Simulation summary

formula & space group & case & method & remark & result \\
\hline
NaCl-type InAs & - & Ni-on-In substitution (NiIn), 1 in 16 & TM & - & N(E) within ~0.4 eV of E_F 0.503 states/eV per atom \\
Ag1 Y5 & P4/mmm & (110) facet, 10.0 Å film & WC & - & WF 2.91 eV \\
Mg1 Pb2 Sn3 Te6 & C2/m & Bi-on-Sn substitution (BiSn) (site 2 of 2), 11.1% Bi & PBEsol & doubtful: the k-mesh, or the interpolation on it, may be too coarse & a-axis lattice constant 19.29 Å; b-axis lattice constant 4.434 Å; unit-cell edge length c 9.000 Å \\
As2 La2 Rh1 & P63/mmc & (11-20) facet, 4.2 Å film & r2SCAN+rVV10 & - & N(E) within ~0.2 eV of E_F 0.734 states/eV per atom \\
rhombohedral KNbO3 & R3m & Si-on-O substitution (SiO), 1 in 21 & HSE06 & - & calculated largest energy gap near the Fermi level 1.427 eV; calculated HOMO-LUMO gap 1.242 eV; total magnetic moment per cell 2 μB; max. atomic spin moment m_s 0.514 μB \\
O4 Pt1 Sn1 & Cmmm & (010) facet, 13.2 Å film & MACE-MPA-0 (machine-learned potential) & - & specific surface energy 0.75 J/m² \\
As1 O8 P1 Zn3 & P1 & - & r²SCAN & - & hole eff. mass (directional harmonic avg.) 2.068 mₑ; median photon energy hν for optical transitions 11.14 eV; alloy formation enthalpy from the P-1 parent compounds Zn3P2O8 and Zn3As2O8 -0.395 meV/atom \\
Cu1 O4 U1 & P21/c & (001) facet, 11.4 Å film & r²SCAN & - & specific surface energy 0.83 J/m² \\
Bi1 Cu1 Hf1 S4 & Imma & - & HISS & - & calculated largest energy gap near the Fermi level 1.561 eV; calculated HOMO-LUMO gap 1.561 eV \\
Al4 Rh1 Si2 Sr1 & P4/mmm & Tl-on-Al substitution (TlAl), 1 in 16 & r²SCAN & - & energy of substitution 1.70 eV \\
Al1 Po2 Tl1 & I4/mcm & (101) facet, 10.7 Å film & r²SCAN & - & EA 3.61 eV \\
Hf2Ti2VN5 & R-3m & neutral N vacancy (next to 3 Ti and 3 V), 40-atom cell, from the pure elements & HSE06 & doubtful: it includes the strain energy of another functional's geometry & ΔE_f 1.53 eV \\
As2 Cu1 Fe2 H2 O10 & P-1 & neutral vacant O site (VO) (next to 1 H), 34-atom cell & r²SCAN & not the ground state & max. atomic spin moment m_s 4.045 μB \\
zinc-blende HgSe & - & Cr-on-Hg substitution (CrHg), 1 in 16 & r2SCAN+rVV10 & - & energy of substitution -0.16 eV \\
Co2 Fe1 Ni2 & P-1 & - & PBEsol+DMFT & - & largest long-lived d-shell local moment in the paramagnetic state 1.829 μB; largest instantaneous d-shell magnetic moment 2.391 μB \\
Ta1 Zn7 & Fm-3m & - & r2SCAN+rVV10 & - & N(E) within ~0.4 eV of E_F 0.291 states/eV per atom \\
Al7P2AsSb4 & R3m & Si substituting for Sb (site 1 of 4), 1 in 16 & PBEsol & - & energy of substitution 0.75 eV \\
Al1 Ba1 Si2 Zn1 & I-4m2 & - & r²SCAN & - & a-axis lattice constant 4.524 Å; unit-cell edge length c 10.23 Å; mass density 4.534 g/cc; mean nearest-neighbor separation 2.739 Å; minimum atomic pair distance r_min 2.537 Å \\
CdCl2 & R-3m & - & GLLB-SC & doubtful & hole eff. mass (directional harmonic avg.) 1.442 mₑ \\
Co1 Hf1 Nb1 Si2 & C2/m & (010) facet, 3.8 Å film & r²SCAN & - & WF 4.46 eV \\
Hf2 S5 Te3 Zr2 & - & P-on-S substitution (PS) (site 3 of 5) in a sheet, 1 in 15 & r²SCAN & - & a-axis lattice constant 3.728 Å; b-axis lattice constant 13.17 Å; geometric thickness (center to center of the outermost atoms) 3.959 Å; ⟨d⟩ from the doped site to its 3 NNs 2.525 Å; relative change in area per atom 0.062 % \\
Se4 Sn1 Zn2 & P-42m & - & HSE06 & - & atomic volume 25.8 Å3/atom \\
At3 La1 & - & Se-on-At substitution (SeAt) (2-fold site) in a sheet, 1 in 24 & r²SCAN & - & calculated largest energy gap near the Fermi level 2.080 eV; calculated HOMO-LUMO gap 0.000 eV \\
C1 Hf2 N5 Zr4 & Pmmm & S-on-N substitution (SN) (site 1 of 3), 1 in 20 & HSE06 & - & N(E) within ~0.4 eV of E_F 0.275 states/eV per atom \\